First-principles data

Formula	System	Theory	Remark	Result
(110) surface of silicon with every outermost atom terminated by a single hydrogen atom	etch step (*Si)(*SiH)2SiH + F2(g) → (*Si)(*SiH)2SiF + HF(g) (F2 replacing H), 1.25 nm² surface cell	r2SCAN+rVV10	-	zero-point correction to the reaction energy (from the separated reactants to the separated products) 0.04 eV
chlorine-passivated Si0.5Ge0.5(100)-2×1 surface with a single Cl bonded to every dimer atom	etch step (*Ge)(*Si)GeCl2 + H(g) → (*Si)GeHCl2 + *Ge• (H• breaking the Ge-Ge back bond; once the site has reacted with 1 Cl2), at a site with one Ge that starts bonded to Cl at 2.18, Cl at 2.27, Si at 2.44 and Ge at 2.52 Å, whose 2.52 Å bond breaks, 1.22 nm² cell	r2SCAN+rVV10	includes the strain of a crowded layer; one random arrangement of the alloy; other bonds change too	zero-point correction to the reaction energy (from the separated reactants to the product) 0.22 eV